First-principles data

amorphous InGaZnO4 of low density (4.75 g/cm³), O atom (bonded to 2 In and 1 Ga at 1.84 to 2.20 Å), defect-free, quenched sample 7 / HSE06 on r2SCAN geometries (remark: such values missed their lab check; a learned potential made the glass) / nuclear quadrupole coupling constant C_Q of ¹⁷O 5.06 MHz